orthorhombic Ba$_2$OSe (#31), substitutional cobalt on the barium site (Co$_{\mathrm{Ba}}$), on the 2a site, fractional coordinates 0, 0.07, 0 by r2SCAN+rVV10 with HSE06 band edges (remark: further charges may be stable) -> transition level above valence band (+2/+1) 0.09 eV
orthorhombic MgHf$_2$O$_5$ (#63), substitutional niobium on the hafnium site (Nb$_{\mathrm{Hf}}$) by r2SCAN with HSE06 band edges -> transition level above valence band (+1/0) 4.31 eV, transition level below conduction band (+1/0) 2.14 eV, transition level above valence band (0/-1) 5.33 eV, transition level below conduction band (0/-1) 1.12 eV, transition level above valence band (-1/-2) 6.22 eV, transition level below conduction band (-1/-2) 0.23 eV
pyrite-type PtP2 (Pa-3), O on P's site by DD-RSH-CAM -> transition level above valence band (+1/0) 0.57 eV, transition level below conduction band (+1/0) 0.82 eV, transition level above valence band (0/-1) 0.81 eV, transition level below conduction band (0/-1) 0.57 eV
diamond cubic Si (Fd-3m), Cd on Si's site by DD-RSH-CAM -> transition level above valence band (+1/0) 0.28 eV, transition level below conduction band (+1/0) 0.80 eV, transition level above valence band (0/-1) 0.59 eV, transition level below conduction band (0/-1) 0.50 eV, transition level above valence band (-1/-2) 1.07 eV, transition level below conduction band (-1/-2) 0.01 eV [measured: Si (Fd-3m): defect level above the valence band 0.55 eV (for Cd, acceptor), defect level below the conduction band 0.45 eV (for Cd, acceptor), defect level above the valence band 0.55 eV (for Cd, double acceptor, (0/-), substitutional), defect level below the conduction band 0.45 eV (for Cd, double acceptor, doubly charged level)]